Simulation summary

[HSE] Rb3LaAs2O6 in P-3m1: calculated E_gap = 4.81 eV
[r²SCAN] Mn2Fe in Cmcm: d ln μ/d ln V of the magnetic moment μ = 0.72, hydrostatic bulk modulus = 89.1 GPa
[r²SCAN] Ba3Pd7Ag2 in R-3m: average Bader volume of Ba = 23.8 Å3, average Bader volume of Pd = 20.4 Å3, average Bader volume of Ag = 18.6 Å3
[r2SCAN+U+rVV10 shifted to the HSE06 gap] Na2MnSnI6 in R3: threshold energy for direct absorption of 1 per micrometer = 3.08 eV, calculated blueshift of the absorption onset from the bandgap = 0.15 eV, threshold energy for direct absorption of 10 per micrometer = 3.22 eV, 589 nm absorption coefficient due to k-conserving transitions = 0.00 per μm, ideal solar cell efficiency η (thickness L = 0.5 μm, direct absorption) = 3.7 %
[r²SCAN] NdAu2Si2 in I4/mmm: bare plasma frequency ω_pl = 5.13 eV, Fermi velocity v_F (rms) = 8.97 ×10⁵ m/s, electrical resistivity times electron MFP = 17.1 ×10⁻¹⁶ Ω m², ω_p,min = 5.06 eV, ω_p,max = 5.17 eV, ρλ product along the best axis = 16.1 ×10⁻¹⁶ Ω m²
[r²SCAN] K4ThO4 in C2/m: valence-band separation E_v1 − E_v2 = 0.27 eV
[r2SCAN + SOC] MoCrNiIr in Pmmm: magnetic anisotropy constant K = 4.27 MJ/m³, magnetocrystalline anisotropy (MCA) = 1.4 meV per magnetic atom, μ₀H_a = 50 T, magnetic hardness parameter κ = 10.89, theoretical (BH)_max = 9 kJ/m³, spin magnetization = 0.21 T
[HSE] C6H6N4O3Pb in P-1: calculated E_g (direct) = 3.65 eV, calculated SOC-corrected band gap = 3.57 eV, calculated direct band gap with SOC = 3.63 eV
[r²SCAN] CaY2ScS4 in P2/m: interband part of Im ε(ω) at a photon energy of 0.5 eV = 43, interband part of Im ε(ω) at a photon energy of 0.75 eV = 12, interband part of Im ε(ω) at a photon energy of 1 eV = 4.2, interband part of Im ε(ω) at a photon energy of 1.25 eV = 2.5, interband part of Im ε(ω) at a photon energy of 1.5 eV = 2.0, interband part of Im ε(ω) at a photon energy of 2 eV = 1.3
[r²SCAN] Y2CuAuSn2 in Pm: Y-4d N(E_F) per eV per Y atom = 0.18, Cu-3d N(E_F) per eV per Cu atom = 0.017, Au-5d N(E_F) per eV per Au atom = 0.013, Sn-5s N(E_F) per eV per Sn atom = 0.001, Sn-5p N(E_F) per eV per Sn atom = 0.064
[r²SCAN] Ag2Zn7Ga2 in C2/m: CIELAB lightness L* = 89, colour parameter a* = 0.00, CIELAB b* = -1, CIELAB chroma C* = 1
[HSE] CsCaPSe4 in P2_1/m: calculated E_g (direct) = 2.68 eV, calculated SOC-corrected band gap = 2.56 eV
[r²SCAN] Ti4AlAsN2 in P-6m2: Ti-3d N(E_F) per eV per Ti atom = 0.75, Al-3p N(E_F) per eV per Al atom = 0.16, As-4s N(E_F) per eV per As atom = 0.002, As-4p N(E_F) per eV per As atom = 0.12, N-2p N(E_F) per eV per N atom = 0.034
[r2SCAN+U+rVV10] KTl2VCl6 in R-3: DOS-weighted average of E − E_VBM over occupied V 3d states = -1.90 eV, Cl 3p electron count per atom (filled states) = 5.5, DOS-weighted average of E − E_VBM over occupied Cl 3p states = -2.31 eV
[r²SCAN] La2TaN3 in C2/c: La-5d N(E_F) per eV per La atom = 0.23, La-4f N(E_F) per eV per La atom = 0.046, Ta-5d N(E_F) per eV per Ta atom = 0.20, N-2p N(E_F) per eV per N atom = 0.041
[r2SCAN+U] MnSO4 in F-43m: V_zz(Mn) = 0.00 ×10²¹ V/m², V_zz(S) = 0.016 ×10²¹ V/m², asymmetry parameter of the electric field gradient at S = 0.00, magnitude of e²qQ/h at the S site = 0.027 MHz, highest NQR transition frequency for S = 0.014 MHz, V_zz(O) = 15.1 ×10²¹ V/m²